Calculated properties

GLLB-SC gives Hg2 Te3 Zn1 [C2, No. 5] (+1% (001) biaxial strain) (remark: doubtful) a hole eff. mass (directional harmonic avg.) of 0.567 mₑ.

r²SCAN gives Mo1 O8 Sn1 Te1 [P3m1, No. 156] (remark: doubtful) a hole eff. mass (directional harmonic avg.) of 3.295 mₑ.

GGA-PBE gives Hf2 O8 Si1 Sn1 [Cmm2, No. 35] (under biaxial strain of +1.5% in the (010) plane, other dimensions fixed) a hole eff. mass (directional harmonic avg.) of 2.044 mₑ and a mean in-plane stress σ_∥ (positive = tensile) of 7.712 GPa.

GGA-PBE gives an atomically thin sheet of Bi1 In1 Sb4 Te9 (in-plane strain: +1.6%, biaxial) a hole eff. mass (directional harmonic avg.) of 0.431 mₑ.

GGA-PBEsol gives P2 S6 Zr1 [Fdd2, No. 43] (+1.2% (100) biaxial strain) a hole eff. mass (directional harmonic avg.) of 1.514 mₑ, an E_strain of 0.817 meV per atom and a mean in-plane stress σ_∥ (positive = tensile) of 0.448 GPa.

SCAN predicts that La2Zr2O7 [Fd-3m] (-0.8% uniaxial strain along [001]) has a hole eff. mass (directional harmonic avg.) of 0.848 mₑ.

GGA-PBE gives Pb2ZrHfO6 [P4mm] a hole eff. mass (directional harmonic avg.) of 0.615 mₑ and a ΔE (vs. Cm phase) of 9.64 meV per atom.

r²SCAN+rVV10 predicts that Ga2 H8 Mg1 [P-3m1, No. 164] has a hole eff. mass (directional harmonic avg.) of 1.245 mₑ.

PBE+D4 gives cubic LaAlO3 [Pm-3m] (-1.5% uniaxial strain along [110]) (remark: doubtful) a hole eff. mass (directional harmonic avg.) of 0.913 mₑ.

GGA-PBE predicts that Al1 Ga2 P3 [P63mc, No. 186] has a hole eff. mass (directional harmonic avg.) of 0.289 mₑ.

GGA-PBEsol predicts that HfPtS4 [P2/m] (+1.6% biaxial strain in the (001) plane, other dimensions held) has a hole eff. mass (directional harmonic avg.) of 0.578 mₑ.

GGA-PBEsol gives O3 Si1 Zn1 [Cm, No. 8] (remark: doubtful) a hole eff. mass (directional harmonic avg.) of 1.446 mₑ.

GGA-PBE predicts that Ga2 La1 O6 Y1 [R32, No. 155] (remark: doubtful) has a hole eff. mass (directional harmonic avg.) of 1.701 mₑ.

GLLB-SC gives B3 Ga4 P7 [Cm, No. 8] (+3% strain along [001], no Poisson relaxation) a hole eff. mass (directional harmonic avg.) of 0.286 mₑ.

LDA gives GeSi5N8 [I-4] (+1.6% biaxial strain in the (001) plane) (remark: doubtful) a hole eff. mass (directional harmonic avg.) of 1.331 mₑ.

r²SCAN gives Ge2 In2 O5 [P-3m1, No. 164] a hole eff. mass (directional harmonic avg.) of 1.261 mₑ.